Crystal, Case, Functional, Remark, Initial-state O 1s binding-energy shift (relative to its element's mean in the defect-free film) [eV], Initial-state O 1s binding-energy shift (relative to the same atom without the defect) [eV]
low-density a-InGaZnO4 model with ρ = 5.24 g·cm⁻³, "O atom (bonded to 1 Ga and 2 Zn; to 1 In, 1 Ga and 2 Zn without the defect; 3.16 Å from the defect) at an O vacancy (charge 0; the missing O was bonded to 1 In and 3 Zn; nearest metals Zn at 1.8 Å, In at 1.9 Å, Zn at 2.3 Å and Zn at 2.7 Å)", r²SCAN, not checked against measurements; a learned potential made the glass; with the core hole its sign may differ, -0.03, -0.17